* amorphous InGaZnO_x (In/Ga/Zn molar ratio 1/1/2), O atom (bonded to 1 In, 1 Ga and 2 Zn at 1.84 to 2.19 Å), pristine structure from quench run 4: r²SCAN (remark: such values missed their lab check; a learned potential made the glass; the sign means little, as η is near 1) quadrupole coupling C_Q of ¹⁷O -4.12 MHz, field-gradient asymmetry η 0.98
* N on O's site in amorphous InGaZnO4 (cooled at 270 K/ps), Fermi level at the conduction band minimum, against ½N2 and ½O2: r²SCAN (remark: a learned potential made the glass; not checked against measurements, and a related check on crystals missed; a single hole may be bound too weakly) standard deviation over sites of the formation energy (charge 0) 0.18 eV
* triclinic ordered Hf₀.₅Zr₀.₅O₂ in P1̄, S dopant on an O site (S_O), ordered alloy, Wyckoff 2i, site environment 1 Hf + 2 Zr + 1 O, d_avg = 2.20 Å, all Δμ = 0 vs. the pure elements: HSE (remark: an unsure finite-size correction; not checked against measurements) formation energy with Fermi level at valence band top (charge +6) -4.89 eV
* amorphous In-Ga-O with In:Ga = 1:5, In atom (bonded to 6 O; 3.65 Å from the defect) at an O vacancy holding two H (charge 0; as two H on metals; the missing O was bonded to 1 In and 3 Ga; nearest metals Ga at 2.1 Å, Ga at 2.1 Å, In at 2.3 Å, Ga at 2.8 Å and In at 3.5 Å): LAK on r²SCAN geometries (remark: such values missed their lab check, which had only other elements; a learned potential made the glass) quadrupole coupling C_Q of ¹¹⁵In 180 MHz
* free-standing (101) slab of polar orthorhombic (Pca21) ZrO₂ with 8 cation layers, c as the polar axis, negative surface decorated with H⁺ and positive surface with OH⁻, 1 of each per 1×2 cell of area 74 Å²: LDA on r²SCAN+rVV10 geometries (remark: not checked against measurements; sensitive to the arrangement of H) vacuum level at the polarization's positive face minus that at its negative face -0.79 eV
* interstitial B at the coincidence interface of Si-terminated CoSi2(111) with Ti(0001), one solute atom per 0.86 nm², matched at 7:12 surface cells, rotated by 10.9°, Ti strained by -2.2% and -2.2%: RPBE (remark: not checked against measurements; an idealized interface, with no sites tried inside the Ti; the partner has distorted; the interface was relaxed in a higher electronic state) segregation energy from an interstitial site in bulk CoSi2 (negative if bound) (most stable site) -3.09 eV
* a shorted capacitor of tetragonal (P4mm) PbZr0.5Ti0.5O3 (001) between RuO2-ended SrRuO3(001) electrodes, 17 cation planes thick, ending in PbO, ordered alloy, cubic perovskite SrRuO3 strained to fit the film, abrupt single-domain model: r²SCAN+rVV10 (remark: not checked against measurements) lower principal strain of the electrode to fit the film (positive if tensile) 1.7 %, higher principal strain of the electrode to fit the film (positive if tensile) 1.7 %
* the reaction SiH3SiH* → SiH3* + SiH* on Si-terminated C54-TiSi2(111): optB88-vdW//rev-vdW-DF2 (remark: the same calculation in rev-vdW-DF2 missed its lab check; the saddle has no imaginary mode on a rigid slab) activation barrier from the adsorbed reactant 0.52 eV